Calculated properties

crystal & symmetry & system & functional & result \\
\hline
SbO2At & Cmcm, #63 & -1% (001) biaxial strain & rVV10 & ΔE vs. the undeformed cell 1.712 meV per atom; ⟨σ_∥⟩ (tension positive) -1.363 GPa \\
Y2SSe2 & Immm & - & DFT-HSE06 & theoretical energy gap 1.9 eV \\